First-principles data

compound, space group, system, functional, remark, result
Si, Fd-3m, "Zr on Si's site at the intrinsic stacking fault on (111), charge 0", HSE06 on r²SCAN geometries (VASP), not checked against measurements; a lower structure may be missing, "E_seg at the site nearest the fault plane, negative for binding -0.510 eV; segregation energy at the lowest-energy site near the fault (negative = bound) -0.518 eV"
GaN, "F4̄3m, #216", "interstitial Cu atom at an intrinsic stacking fault (ISF) on (111), charge +1", DFT (r2SCAN), not checked against measurements, "minimum segregation energy over sites in the planar fault, for the side of the polar fault on which the defect has the lower energy, negative if bound to the fault 0.179 eV; minimum segregation energy over sites near the planar fault, for the side of the polar fault on which the defect has the lower energy, negative if bound to the fault 0.009 eV"
SiC, "P6₃mc, #186", "Li_i at the (0001) single Shockley SF (3,1), 4H polytype, Zhdanov numbers counted towards the Si face, charge +1", r²SCAN (VASP), not checked against measurements; uncertain by about 0.005 eV from the potential step across the fault, energy of segregation from the guest's lower-energy side of the polar fault to its preferred site within or next to the fault (negative when bound) 0.015 eV
Ir, "Fm3̄m, #225", substitutional Os on the Ir site at the maximum of the generalized stacking fault energy (GSFE) curve for 1/6[112̄] slip on the (111) plane, DFT (r2SCAN), not checked against measurements, "E_seg at the site nearest the fault plane, negative for binding 0.091 eV; segregation energy at the lowest-energy site near the fault (negative = bound) -0.065 eV; change in fault energy per 1% of sites, estimated for a dilute random solid solution 1.2 mJ/m²"
GaP, F-43m, "Cd on Ga's site at the coherent twin boundary on (111), a rotation twin, charge -1", PBEsol on rescaled r²SCAN geometries (VASP), not checked against measurements; uncertain by about 0.005 eV from the potential step across the fault, "dopant segregation energy at the site closest to the fault plane, taken from the side of the polar fault with the lower dopant energy, negative values meaning segregation is favored -0.020 eV"
O in place of one Al atom 2.9 Å below the Al-terminated NiAl(100) surface, -, O relaxes off the site, BEEF-vdW on rescaled rev-vdW-DF2 geometries, "the same calculation in rev-vdW-DF2 missed its lab check on pure metals; run without spin, though it may be magnetic; metastable, as a structure with a displaced host atom lies lower", energy change on moving the impurity to this site from an equivalent site 5.7 Å below the surface -1.30 eV
ZnSe, F-43m, "Cd on Zn's site at the coherent twin boundary on (111), a rotation twin, charge 0", DFT (r2SCAN), not checked against measurements, "E_seg at the site nearest the fault plane, negative for binding -0.014 eV; change in fault energy per 1% of sites, estimated for a dilute random solid solution -0.1 mJ/m²"
Ru, "Fm3̄m, #225", Ca_Ru at the (111) CTB, DFT (r2SCAN), not checked against measurements; the reference site may not be converged, "E_seg at the site nearest the fault plane, negative for binding 0.502 eV; segregation energy at the lowest-energy site near the fault (negative = bound) -0.160 eV"
Ge, "Fd3̄m, #227", "interstitial Fe atom at an intrinsic stacking fault (ISF) on (111), charge 0", PBEsol on rescaled r²SCAN geometries (VASP), not checked against measurements, "segregation energy for the most stable site in the planar fault, with negative values meaning binding -0.168 eV"
GaSb, "F4̄3m, #216", "Te_Sb at the (111) CTB, a rotation twin, charge +1", PBEsol on r²SCAN geometries, not checked against measurements, "dopant segregation energy at the site closest to the fault plane, taken from the side of the polar fault with the lower dopant energy, negative values meaning segregation is favored -0.022 eV"
InN, "P6₃mc, #186", "Cu_i at the (101̄0) IDB*, charge +1", HSE06 on r²SCAN geometries, not checked against measurements, "segregation energy for the most stable site in the planar fault, with negative values meaning binding -0.656 eV"
AlN, "P6₃mc, #186", "He interstitial at the (0001) I2 stacking fault, charge 0", HSE06 on r²SCAN geometries, not checked against measurements, "segregation energy for the most stable site in the planar fault, with negative values meaning binding 0.312 eV; segregation energy at the lowest-energy site near the fault (negative = bound) -0.006 eV"